First-principles data

adlayer of TiCp on Si-terminated TiSi(210) (axes b < c < a), periodic surface cell of 0.97 square nanometres by r²SCAN+rVV10//rev-vdW-DF2 (remark: not checked against measurements; the program warned about an electronic state) => mean energy of formation per adsorbate from Ti(s), CH4(g) and H2(g) at 3.1 per nm² 4.66 eV
H⁻ production by DEA to gas-phase SnHBr with SnBr as the neutral fragment by r²SCAN-D4//ωB97X-D3(BJ) (remark: not checked against measurements) => thermodynamic energy threshold E_thr at 0 K 1.76 eV
Sn(NMe2)4 adsorbed on Si(111), with one H on each top Si atom, intact molecule, surface coverage 0.87 nm^-2 by r²SCAN+rVV10 => Q_Bader(adsorbate), net 0.00 e, ΔE_vac on adsorption -0.16 eV
TiN in Fm-3m, under a constant hydrostatic pressure of 8 GPa, in shear on (110) along [1-10], other stresses relaxed, stress and strain counted from the hydrostatic state by DFT-r2SCAN => true shear stress at a shear strain of 1.4% 3.95 GPa, true shear stress at a shear strain of 3.5% 9.59 GPa, true shear stress at a shear strain of 7% 18.3 GPa, true shear stress at a shear strain of 10.5% 26.2 GPa